First-principles data

[HSE06] bixbyite In2O3 (Ia-3), Br atom occupying an O lattice site, charge +2, spin 1/2, about C1 symmetry, nucleus: In with 6 O at 2.13 to 2.28 Å, 2.28 Å from the atom with the most spin: ¹¹⁵In nuclear quadrupole coupling constant = 179 MHz, quadrupolar asymmetry parameter η_Q = 0.27, ∫(ρ↑ − ρ↓) dV over the atom's Voronoi cell = -0.005 electrons, s contribution to the site's PAW-sphere spin magnetisation = -0.002 electrons, local p-channel spin population (PAW-sphere projection) = -0.004 electrons, atomic d spin population ρ_d (PAW sphere) = -0.001 electrons